{"formula": "Ni2AlSe2", "sg": "I4/mmm", "xc": "LAK", "density of states within about 0.2 eV of the Fermi energy [states/eV per atom]": 1.006}
{"formula": "PbZnS2", "sg": "P-6m2", "xc": "DFT (PBE)", "density of states within about 0.2 eV of the Fermi energy [states/eV per atom]": 0.128}
{"formula": "Ni2Ag2CdGe", "sg": "P-6m2", "xc": "DFT (PBE)", "density of states within about 0.2 eV of the Fermi energy [states/eV per atom]": 0.538}
{"formula": "MgCdCu2O4", "sg": "Pm", "case": "+1.2% shear strain between [010] and [100]", "xc": "DFT (PBEsol)", "density of states within about 0.2 eV of the Fermi energy [states/eV per atom]": 0.659, "spin polarization around the Fermi energy [%]": -3.98, "maximum spin magnetic moment on a single atom [μB]": 0.437, "tangential stress [GPa]": 0.270}
{"formula": "L21 Fe2CoGa", "sg": "Fm-3m", "xc": "r2SCAN meta-GGA", "density of states within about 0.2 eV of the Fermi energy [states/eV per atom]": 0.686, "mean Fermi velocity ⟨vF⟩ [10⁵ m/s]": 4.238, "spin polarization around the Fermi energy [%]": -56.48, "maximum spin magnetic moment on a single atom [μB]": 2.725}
{"formula": "TaC", "sg": "P63/mmc", "xc": "r²SCAN+rVV10", "density of states within about 0.2 eV of the Fermi energy [states/eV per atom]": 0.421}
{"formula": "WTi₂CrN₄", "sg": "#164", "case": "fixed WMo₂CrN₄ cell", "xc": "revPBE", "density of states within about 0.2 eV of the Fermi energy [states/eV per atom]": 0.499, "spin polarization around the Fermi energy [%]": -25.33, "maximum spin magnetic moment on a single atom [μB]": 1.657}
{"formula": "ThSb", "sg": "#221", "xc": "r2SCAN meta-GGA", "density of states within about 0.2 eV of the Fermi energy [states/eV per atom]": 0.921, "mean Fermi velocity ⟨vF⟩ [10⁵ m/s]": 4.312}